According to SevenNet-0 (machine-learned potential), RuCoAl2 (space group P4/mmm) has an arithmetic mean of the Voigt and Reuss shear moduli of 55.81 GPa, a Hill-averaged Young's modulus of 152.8 GPa, a C11 of 253.2 GPa, a C12 of 169.6 GPa, a C13 of 168.2 GPa and a C33 of 232.1 GPa.
At the DFT-PBEsol level, SiGe (space group F-43m) (using the SiSn cell parameters) shows a calculated energy gap of 0.00 eV. In the lab, Si0.5Ge0.5 (alloy, amorphous) shows an optical gap of 1.45 eV (film, hydrogenated a-Si,Ge:H, about 50 at.% Ge, glow discharge, Tauc plot).
At the PBE+D3(BJ) level, ZrSnS4 (space group P-3m1) shows a bulk modulus B_0 of 37 GPa.
At the DFT-PBE level, Sr2TiHfO6 (space group P4/mmm) (at 4.5 GPa) shows a mean atomic volume of 12.9 A^3/atom.